Simulation summary

Q: What does r2SCAN+rVV10 give for Ba2CeN2 (C2/m)?
A: The mean atomic volume is 25.2 Å³ per atom.

Q: What does r2SCAN, from the Fermi surface give for Al2BeCuHf2 (C2/m)?
A: The average plasma frequency is 4.21 eV.

Task: estimate the r2SCAN result for Al2InSb3 (P3m1).
Answer: ε∞ (r2SCAN) 11.30

Task: estimate the r2SCAN result for ScHfCN (P4/nmm).
Answer: incompressibility 228 GPa